Computed values

crystal, symmetry, system, functional, result
SnPbSeTe, "Amm2, orthorhombic", -, DFT (LDA), computed Eg 0.00 eV
C4H5NO3, P212121, at 2 GPa, HSE06+D3, computed direct band gap 5.753 eV